Simulation summary

4H-SiC (P63mc), Mn on C's site, 4H polytype, quasi-cubic (k) C site, charge +2, 3 unpaired electrons, Mn relaxed off the site, like an interstitial beside a vacancy; PBEsol (partly with r2SCAN force constants) + T-matrix (remark: not checked against measurements; the defect's scattering is probably a little low; a weak resonance can come from the cell's size; leaves out scattering by the defect's spin or reorientation; from a small supercell, whose images affect the defect strongly); resonant frequency of phonon–defect scattering: 3.5 THz